DFT results

| crystal | system | theory | remark | result |
|---|---|---|---|---|
| bare Mo(110) surface | H2 adsorbed on a full inhibitor layer of 3-hexyne (bound by hexyne → C6H9* + ½ H2; 3.3 per nm²), 1.54 nm² periodic slab model | r²SCAN+rVV10 | the reference surface relaxed to a lower form | change in surface dipole moment per simulation cell upon adsorption (positive when its positive end faces outward) 0.01 e Å; ΔΦ -0.01 eV; zero-point vibrational energy correction to E_ads 0.11 eV; harmonic adsorption entropy at 250 °C and 1 bar -114 J/(mol K) |
| OH-terminated amorphous SiO2 (4.1 OH nm⁻²) | reaction [C4H9O3P]H* + Hf(MeCp)2Me(OMe) → [C4H9O3P]Hf(MeCp)2(OMe)* + CH4 (Hf(MeCp)2Me(OMe) = methoxo(methyl)bis(methylcyclopentadienyl)hafnium) at a full inhibitor layer of butylphosphonic acid (bound by BuPO3H2 + OH* → PC4H10O3* + H2O; 3.4 per nm²), less one molecule per cell,, lateral cell area 1.45 nm², under 10 Pa of gas | transition-state theory on r²SCAN+rVV10 | not checked against measurements; from a constrained structure, not a true saddle; one patch of a glass that a learned potential made; the slab has a lower form; the true top may be higher; with estimated vibrations | log10 of the net rate per site in s⁻¹ at 150 °C, ignoring competing reactions -1.5; log10 of the net rate per site in s⁻¹ at 250 °C, ignoring competing reactions -2.0; log10 of the net rate per site in s⁻¹ at 350 °C, ignoring competing reactions -2.2 |
| the gas-phase dissociative ionization e⁻ + AuCl(NH3) → AuCl + NH3⁺ + 2 e⁻ | - | ωB97M-V//ωB97X-D3(BJ) | not checked against measurements | minimum energy thermochemically required for the reaction at 0 K 12.02 eV |
| Ti(HN(CH3)2)(N(CH3)2)CpN adsorbed on N/Ti-terminated TiN(100) | - | RPBE//rev-vdW-DF2 | the same calculation in rev-vdW-DF2 missed its lab check; some starts fell apart, so it may be short-lived | ΔE_f [Ti(s), CH4(g), NH3(g), H2(g) reference] 10.46 eV |